| Formula | Space group | Case | Theory | Remark | Workfunction [eV] |
|---|---|---|---|---|---|
| (110) MnPt$_{3}$Cu surface | Cmcm, no. 63 | film 7.6 angstroms in thickness | HSE12s | not the ground state | 4.78 |
| VHf2TaC4 | R-3m | (11-20) surface, 7.9 Å film | HLE17 | - | 4.35 |
| (100) MgPdGa surface | Pnma, no. 62 | film 8.7 angstroms in thickness | DFT (r2SCAN) | - | 3.64 |
| Hf$_{4}$ZrSTe$_{9}$ | - | free-standing 2D crystal | DFT-PBEsol | - | 4.86 |
| (110) CoNi$_{5}$ surface | P4/mmm, no. 123 | film 5.2 angstroms in thickness | DFT (r2SCAN) | - | 4.91 |
| (100) MgScZr surface | P4/nmm, no. 129 | film 8.0 angstroms in thickness | TASK | - | 2.80 |
| (001) Pd$_{8}$AuIn$_{2}$ surface | Immm, no. 71 | film 12.0 angstroms in thickness | r²SCAN+SOC | - | 4.75 |
| NbIr4Al5 | P4/mmm | (101) surface, 8.7 Å film | hybrid DFT (HSE06) | - | 4.12 |